Calculations on an O atom (bonded to 2 Ga and 1 Zn at 1.83 to 1.99 Å) in amorphous InGaZnO4 generated with a cooling rate of 3 K/ps (defect-free, quenched sample 3) with r²SCAN with semicore states (remark: such values missed their lab check; a learned potential made the glass) yield a C_Q(¹⁷O) of 3.92 MHz.
Calculations on the reaction [C5H14NSi]* + TaCl5 → Cl* + [C5H14NSi]TaCl4* at a full inhibitor layer of (dimethylamino)trimethylsilane (bound by SiMe3(NMe2) → SiC5H14N* + ½ H2; 2.0 per nm²) on bare Mo(110) (1.54 nm² cell) with optB88-vdW//r²SCAN+rVV10 (remark: not checked against measurements) yield an E(adsorbed products) − E(separated reactants) of -2.61 eV.
With r²SCAN+rVV10, we obtain for SiHMe3 adsorbed on Ru(0001), with a full layer of H in fcc hollows (coverage 0.99 per nm², intact) a smallest interatomic distance between non-bonded adsorbate H and surface Ru atoms of 3.03 Å.
Calculations on a defect pair of a substitutional C impurity at the Si site and the O self-interstitial (C_Si–O_i) in low quartz (silica) (charge +1, spin 1/2, about C1 symmetry, nucleus: Si with 4 O at 1.61 to 1.62 Å, 2.97 Å from the atom with the most spin) with PBEsol on HSE06 geometries (remark: the isotropic part lacks core polarization) yield a ²⁹Si Fermi contact term of 0.50 MHz and an anisotropic HF interaction constant b for ²⁹Si (defined by A∥ = a + 2b) of -0.48 MHz.
With DFT (r2SCAN), we obtain for a random zinc-blende Ga0.25In0.75As alloy a lattice constant a of 5.997 Å, a mean As-Ga bond length of 2.485 Å and a mean As-In bond length of 2.637 Å.
With transition-state theory on optB88-vdW//r²SCAN+rVV10, we obtain for the reaction O-H* + Hf(NMe2)4 → O-Hf(NMe2)3* + HNMe2 (Hf(NMe2)4 = tetrakis(dimethylamido)hafnium) on amorphous HfO2 with 6.7×10¹⁴ OH/cm² (1.19 nm² cell, gas at 10 Pa) (remark: r2SCAN+rVV10 missed its lab check on sticking probabilities; a lower path may exist; one patch of a glass that a learned potential made; with estimated vibrations) a log k_b (base 10, backward reaction, s⁻¹) at 250 °C of 2.8 and a log10 γ (γ = reaction probability per collision) at 250 °C of 0.0.
With rev-vdW-DF2//r²SCAN+rVV10, we obtain for BuSH adsorbed on Si(100)-(2×1), with one OH and one H on each dimer, and every OH on the same side of the row (coverage 0.85 per nm², intact) (remark: not checked against measurements) an adsorption energy (negative if bound) of -0.65 eV.
Calculations on the reaction CH3CH* → CH3* + CH* on Ni/Si-terminated NiSi(111) with optB88-vdW//rev-vdW-DF2 (remark: the same calculation in rev-vdW-DF2 missed its lab check) yield an energy barrier for the surface reaction from the adsorbed initial state of 1.99 eV.